Calculated properties

compound & symmetry & system & measured & theory & remark & result \\
\hline
B₂NP & Pmc2₁ & - & - & PBEsol & - & formation enthalpy -0.46 eV/atom \\
PtRu₃La₂ & R3̄m & - & - & PBEsol & - & DOS within ~0.2 eV of EF 0.726 states/eV per atom; arithmetic mean of the Voigt and Reuss shear moduli 38.83 GPa; E_Hill 108.0 GPa; C11 223.5 GPa; C12 174.8 GPa; C13 111.5 GPa \\
Al₂BAs₃ & P3m1 & ε_[0001] = +0.5%, uniaxial & - & HSE06 & - & calculated band-gap energy 1.22 eV \\
InNi₃ & Pm3̄m & - & - & r2SCAN & - & magnetic moment 0.23 μB/atom \\
Zn₄SSeTe₂ & Cm & - & - & HSE06 & - & calculated band-gap energy 1.35 eV \\
La2InSn & P4/mmm & on the lattice of La2InGa & - & PET-MAD-S 1.6 (machine-learned potential) & doubtful: it relaxed to a cell whose proportions differ from the given one's by over 8%; without LO-TO splitting & highest phonon wavenumber at q = 0 (without LO–TO splitting) 126 cm-1 \\
Sc₂AgAsSe₂ & I4̄m2 & - & - & r2SCAN+rVV10+SOC & - & cell volume per atom 27.4 Å3/atom \\
AlInLi₂S₂Se₂ & P1 & - & - & HISS & without LO-TO splitting & highest phonon wavenumber at q = 0 (without LO–TO splitting) 439 cm-1 \\
zinc-blende ZnO & - & - & band gap = 3.27 eV (zinc blende) & PBEsol & - & calculated band-gap energy 0.62 eV \\
InMnAgTe₃ & P1 & - & - & LDA & - & magnetic moment 0.00 μB/atom \\
AgCuB₂S₄ & I4̄ & - & - & r2SCAN+D4 & - & directional harmonic mean hole mass ⟨1/mh*⟩⁻¹ 0.830 m0; largest normal-mode wavenumber at the simulation cell's Brillouin-zone center 653.3 cm-1; excess enthalpy over a mechanical mixture of I4̄2d CuBS₂ and I4̄2d AgBS₂ 35.64 meV per atom \\
AgScSeTe & R3̄m & - & - & MACE-MPA-0 (machine-learned potential) & - & cell volume per atom 25.4 Å3/atom \\
In₂ScYN₄ & Pmm2 & - & - & PBEsol & - & calculated lowest direct bandgap 1.514 eV \\
BiTaK₂O₆ & Fm3̄m & - & - & HSE06 & - & calculated band-gap energy 2.09 eV \\
AlIn₂ScN₄ & R3m & biaxial ε∥ = -1%, (0001) plane & - & WC & - & calculated lowest direct bandgap 1.724 eV \\
ZrCuIn & P63mc & - & - & PBEsol & without LO-TO splitting & highest phonon wavenumber at q = 0 (without LO–TO splitting) 221 cm-1 \\